{"formula": "UIrSi3", "sg": "I4mm", "xc": "DFT (r2SCAN)", "field gradient Vzz (Ir) [×10²¹ V/m²]": -7.68, "field gradient's asymmetry (Ir)": 0.09, "quadrupole coupling size (Ir) [MHz]": 151, "highest NQR line (Ir) [MHz]": 75.8}
{"formula": "Pd₃Au₂Sn₂", "sg": "No. 166", "xc": "DFT (r2SCAN)", "field gradient Vzz (Au) [×10²¹ V/m²]": -10.5, "field gradient's asymmetry (Au)": 0.00, "quadrupole coupling size (Au) [MHz]": 138, "highest NQR line (Au) [MHz]": 69.1}
{"formula": "Cu4Au", "sg": "I4/m", "xc": "DFT (r2SCAN)", "field gradient Vzz (Au) [×10²¹ V/m²]": 2.98, "field gradient's asymmetry (Au)": 0.00}
{"formula": "AgHg₂GaF₈", "sg": "No. 12", "xc": "DFT (r2SCAN)", "field gradient Vzz (Hg) [×10²¹ V/m²]": -18.2, "field gradient's asymmetry (Hg)": 0.32, "quadrupole coupling size (Hg) [MHz]": 171, "highest NQR line (Hg) [MHz]": 86.7}
{"formula": "TaPd₂Pt", "sg": "No. 139", "xc": "DFT (r2SCAN)", "field gradient Vzz (Ta) [×10²¹ V/m²]": -3.00, "highest NQR line (Ta) [MHz]": 49.3}
{"formula": "Ag2NiCoF7", "sg": "Imma", "xc": "r2SCAN+U", "field gradient Vzz (Ni) [×10²¹ V/m²]": -2.56, "field gradient's asymmetry (Ni)": 0.07, "quadrupole coupling size (Ni) [MHz]": 10.0, "highest NQR line (Ni) [MHz]": 5.02, "field gradient Vzz (Co) [×10²¹ V/m²]": -17.7, "field gradient's asymmetry (Co)": 0.84}
{"formula": "AcHfIrO6", "sg": "P312", "xc": "DFT (r2SCAN)", "field gradient Vzz (Hf) [×10²¹ V/m²]": 11.8, "quadrupole coupling size (Hf) [MHz]": 962, "highest NQR line (Hf) [MHz]": 198}
{"formula": "Ni₂IrPdSi₂", "sg": "No. 99", "xc": "DFT (r2SCAN)", "field gradient Vzz (Ir) [×10²¹ V/m²]": -15.7, "field gradient's asymmetry (Ir)": 0.00}
{"formula": "SmOs₄B₄", "sg": "No. 86", "xc": "DFT (r2SCAN)", "field gradient Vzz (Os) [×10²¹ V/m²]": 19.2, "field gradient's asymmetry (Os)": 0.54, "quadrupole coupling size (Os) [MHz]": 400, "highest NQR line (Os) [MHz]": 209, "field gradient's asymmetry (B)": 0.43}
{"formula": "MoRh₂Pt", "sg": "No. 40", "xc": "DFT (r2SCAN)", "field gradient Vzz (Pt) [×10²¹ V/m²]": 1.20, "field gradient's asymmetry (Pt)": 0.85}
{"formula": "V2Pt9Au", "sg": "P4/mmm", "xc": "DFT (r2SCAN)", "field gradient Vzz (Au) [×10²¹ V/m²]": 6.19, "field gradient's asymmetry (Au)": 0.00}
{"formula": "Tm₂Pt", "sg": "No. 62", "xc": "DFT (r2SCAN)", "field gradient Vzz (Pt) [×10²¹ V/m²]": 16.1, "field gradient's asymmetry (Pt)": 0.55}